Computed values

## MnTi4O10 in I41/a, (211) surface
the study of adsorption in HSE06+D4 (starting from r2SCAN's structures) results
H2O adsorption energy (HSE06+D4): -0.94 eV
NH3 adsorption energy (HSE06+D4): -1.50 eV
E_ads(H2O) − E_ads(NH3) (HSE06+D4): 0.57 eV

## monoclinic Al8SnO14 in C2/m, (100) surface
the study of adsorption in HSE06+D4 (starting from r2SCAN's structures) results
H2O adsorption energy (HSE06+D4): -0.82 eV
NH3 adsorption energy (HSE06+D4): -1.12 eV
E_ads(H2O) − E_ads(NH3) (HSE06+D4): 0.29 eV

## monoclinic Rb3Ba10Cu2Nb15O50 in P2/m, (001) surface
the study of adsorption in HSE06+D4 (starting from r2SCAN's structures) results
H2O adsorption energy (HSE06+D4): -0.69 eV

## monoclinic GaAl5O9 in C2/m, (100) surface
the study of adsorption in HSE06+D4 (starting from r2SCAN's structures) results
H2O adsorption energy (HSE06+D4): -0.60 eV

## orthorhombic BaCu2VO5 in P212121, (001) surface
the study of adsorption in HSE06+D4 (starting from r2SCAN's structures) results
H2O adsorption energy (HSE06+D4): -0.94 eV

## orthorhombic strontium metaniobate in Amm2, (100) surface, slab: large
the study of adsorption in HSE06+D4 (starting from r2SCAN's structures) results
H2O adsorption energy (HSE06+D4): -1.58 eV
NH3 adsorption energy (HSE06+D4): -1.88 eV
E_ads(H2O) − E_ads(NH3) (HSE06+D4): 0.30 eV

## Ti5WO13 in P2/m, (001) surface
the study of adsorption in HSE06+D4 (starting from r2SCAN's structures) results
H2O adsorption energy (HSE06+D4): -0.65 eV

## triclinic SrMo2O7 in P-1, (001) surface
the study of adsorption in HSE06+D4 (starting from r2SCAN's structures) results
H2O adsorption energy (HSE06+D4): -1.05 eV
NH3 adsorption energy (HSE06+D4): -1.45 eV
E_ads(H2O) − E_ads(NH3) (HSE06+D4): 0.40 eV